Computed values

Within r2SCAN, Ta3Co4Be7B (space group Fm-3m, no. 225) is found to have an average volume per atom of 10.1 Å³/atom.